Simulation summary

| compound | symmetry | system | functional | remark | result |
|---|---|---|---|---|---|
| GaCuTi4N2 | P-6m2, No. 187 | - | PET-OMat-S (machine-learned potential) | without LO-TO splitting | highest optical phonon frequency at Γ 597 1/cm |
| GdCu | Pm-3m | (110) surface, 12.2 Å film | HSEsol | - | theoretical energy gap 0.00 eV |